## Al17N3O21 [P1]
r2SCAN meta-GGA results
longitudinal e_max: 0.18 C/m2
piezoelectric coefficient d33 maximized over crystal orientation: 0.9 pC/N
maximum shear piezoelectric coefficient d: 1.6 pC/N
magnitude of the piezoelectric charge constant under hydrostatic pressure: 0.2 pC/N
effective g33 along the optimum direction: 10.4 mV m/N
largest squared electromechanical coupling coefficient for thickness vibration: 0.1 %

## AlBaF6In [P3m1]
r2SCAN meta-GGA results
longitudinal e_max: 1.45 C/m2
piezoelectric coefficient d33 maximized over crystal orientation: 26.6 pC/N
maximum shear piezoelectric coefficient d: 51.7 pC/N
magnitude of the piezoelectric charge constant under hydrostatic pressure: 25.9 pC/N
effective g33 along the optimum direction: 136 mV m/N
largest squared electromechanical coupling coefficient for thickness vibration: 19.5 %

## CoH2Na2O6P2 [P212121]
r2SCAN+U and HSE06 results
longitudinal e_max: 0.04 C/m2
piezoelectric coefficient d33 maximized over crystal orientation: 0.8 pC/N
maximum shear piezoelectric coefficient d: 2.1 pC/N
magnitude of the piezoelectric charge constant under hydrostatic pressure: 0.0 pC/N
effective g33 along the optimum direction: 12.6 mV m/N
largest squared electromechanical coupling coefficient for thickness vibration: 0.0 %

## zinc telluride (ZnTe)
r2SCAN+rVV10 and r2SCAN results
longitudinal e_max: 0.06 C/m2
piezoelectric coefficient d33 maximized over crystal orientation: 0.9 pC/N
maximum shear piezoelectric coefficient d: 1.6 pC/N
magnitude of the piezoelectric charge constant under hydrostatic pressure: 0.0 pC/N
effective g33 along the optimum direction: 10.4 mV m/N
largest squared electromechanical coupling coefficient for thickness vibration: 0.0 %

## silver tetracyanoborate (AgBC4N4) [P-43m]
r2SCAN meta-GGA results
longitudinal e_max: 0.05 C/m2
magnitude of the piezoelectric charge constant under hydrostatic pressure: 0.0 pC/N
largest squared electromechanical coupling coefficient for thickness vibration: 0.2 %
maximum e31,f: 0.06 C/m2
maximum piezoelectric energy-harvesting figure of merit (FOM): 0.1 GPa

## BaCuO6Te [P312]
r2SCAN and HSE06 results
longitudinal e_max: 0.46 C/m2
piezoelectric coefficient d33 maximized over crystal orientation: 6.4 pC/N
maximum shear piezoelectric coefficient d: 14.3 pC/N
magnitude of the piezoelectric charge constant under hydrostatic pressure: 0.0 pC/N
effective g33 along the optimum direction: 46.1 mV m/N
largest squared electromechanical coupling coefficient for thickness vibration: 0.9 %

## Cd3Te4Zn [P-43m]
r2SCAN+rVV10 and r2SCAN results
longitudinal e_max: 0.07 C/m2
piezoelectric coefficient d33 maximized over crystal orientation: 1.7 pC/N
maximum shear piezoelectric coefficient d: 2.9 pC/N
magnitude of the piezoelectric charge constant under hydrostatic pressure: 0.0 pC/N
effective g33 along the optimum direction: 18.2 mV m/N
largest squared electromechanical coupling coefficient for thickness vibration: 0.1 %

## Al2Cs2O10Si3 [Fdd2]
r2SCAN meta-GGA results
longitudinal e_max: 0.34 C/m2
piezoelectric coefficient d33 maximized over crystal orientation: 3.9 pC/N
maximum shear piezoelectric coefficient d: 9.2 pC/N
magnitude of the piezoelectric charge constant under hydrostatic pressure: 3.9 pC/N
effective g33 along the optimum direction: 63.2 mV m/N
largest squared electromechanical coupling coefficient for thickness vibration: 2.1 %